## GaSCl in #198
DD-RSH-CAM with spin-orbit coupling results
calculated DD-RSH-CAM direct–fundamental gap difference E$_g$,dir − E$_g$: 0.00 eV

## Li$_2$Ni$_{19}$Si$_6$O$_{32}$ in #160
derived from harmonic phonons (r2SCAN, with PBEsol+U's Born charges) results
r2SCAN harmonic volumetric specific heat at 298 K: 3.27 MJ/(m³·K)

## PbGa$_4$Ge$_3$Sb$_4$O$_{24}$ in #25
DFT-r2SCAN results
net spin moment: 0.00 μB per atom

## Fe3Ge2O8 in C2/m
r2SCAN+U results
E$_{form}$: -1.72 eV per atom

## Co$_2$Mn$_{10}$S$_7$ in #115
DFT-r2SCAN results
G-modulus: 27 GPa
Young's modulus E: 71 GPa

## AuScS$_2$ in #166
r2SCANh results
calculated band gap: 2.06 eV

## Y2W3O12 in P21/c, temperature: 300
DFT-r2SCAN results
highest directional κ$_L$ at 300 K (r2SCAN): 0.98 W/m-K
r2SCAN-BTE orientationally averaged lattice thermal conductivity at 300 K in the isotopically pure limit: 0.89 W/m-K
τ$_{4ph}$⁻¹/τ$_{tot}$⁻¹ for heat-carrying modes (r2SCAN-BTE, T = 300 K): 12.0 %
phonon mean free path at 50% cumulative lattice thermal conductivity at 300 K (BTE, r2SCAN): 1.1 nm
κ$_L$ along a at 300 K (BTE, r2SCAN): 0.89 W/m-K
κ$_L$ along b at 300 K (r2SCAN, phonon BTE): 0.98 W/m-K

## InAlP2 in P-4m2
r2SCAN+rVV10 results
E$_{form}$: -0.53 eV per atom